Task: estimate the r2SCAN on HSE06 geometries result for Mg replacing Al complexed with an Al monovacancy in corundum (alumina) (charge -1, spin 1/2, about C1 symmetry, nucleus: Al with 6 O at 1.82 to 2.03 Å, 1.86 Å from the atom with the most spin) (remark: the ground state is unsure).
Answer: aluminum-27 nuclear quadrupole coupling eQV_zz/h -1.57 MHz and ∫(ρ↑ − ρ↓) dV over the atom's Voronoi cell -0.005 electrons

Task: estimate the r2SCAN on HSE06 geometries result for a H interstitial defect complexed with a N self-interstitial in aluminum nitride (AlN) (charge +1, spin 1/2, about C1 symmetry, nucleus: Al with 4 N at 1.84 to 1.88 Å, 1.86 Å from the atom with the most spin).
Answer: aluminum-27 nuclear quadrupole coupling eQV_zz/h 7.46 MHz and ∫(ρ↑ − ρ↓) dV over the atom's Voronoi cell -0.003 electrons